{"compound": "a-SiO2 terminated by OH at an areal density of 4.1 nm⁻²", "system": "band of the rock of CH3 bonded to N (mixed with the antisymmetric deformation of CH3 bonded to N; Si-N stretch of N bonded to two C and Si; the highest in wavenumber of 4 such; one mode per cell) at the reacting site after the step O-H* + SiMe2(NMe2)2 → O-SiMe(NMe2)2* + CH4, lateral cell size 1.5 nm²", "method": "rev-vdW-DF2", "remark": "such values missed their lab check in r2SCAN+rVV10; one small patch, and a learned potential made the glass; the product may have lower forms", "harmonic frequency [cm⁻¹]": 1286}